Compound; Functional; Remark; E_th (thermochemical, 0 K) [eV]
gas-phase dissociative ionization e⁻ + SiMe3(NMe2) → SiMe3⁺ + NMe2 + 2 e⁻; CCSD(T)//ωB97X-D3(BJ); not checked against measurements; 10.38
gas-phase dissociative electron attachment e⁻ + TiCl4(OMe2) → TiCl4⁻ + Me2O; PBE0-D3(BJ)//ωB97X-D3(BJ); not checked against measurements; -2.47